Calculated properties

Calculations on Rb3SmCl6 in P21/c, no. 14 with r2SCAN+rVV10 yield a formation energy of -2.49 eV per atom.
Calculations on BaZrSe3 in C2221, no. 20 with HSE06 yield a calculated band gap of 0.13 eV.
Calculations on CoSeI in Pmmn, no. 59 with r2SCAN+rVV10 yield a mean interband ε2 from 800 to 2500 nm of 8.8.
With r2SCAN+U, we obtain for CaPuCl6 in R-3 a site moments (Pu) of 3.87 μB.
Calculations on NiPt5Zn2 in Pbam, no. 55 with r²SCAN yield a mean Bader charge (Ni) of 0.41 e, a mean Bader charge (Pt) of -0.39 e and a mean Bader charge (Zn) of 0.77 e.
Calculations on C17H18FeO in P1, no. 1 with r2SCAN+rVV10 yield a mean Bader charge (Fe) of 0.83 e, a mean Bader charge (H) of 0.06 e, a mean Bader charge (C) of -0.04 e and a mean Bader charge (O) of -1.22 e.
Calculations on VSb3(PO4)6 in R3, no. 146 with r2SCAN+U yield a mean Bader charge (V) of 2.11 e, a mean Bader charge (Sb) of 3.31 e, a mean Bader charge (P) of 3.91 e and a mean Bader charge (O) of -1.48 e.
With HSE06, we obtain for Tl3USb3S8 in R-3m, no. 166 a calculated least direct gap of 0.81 eV.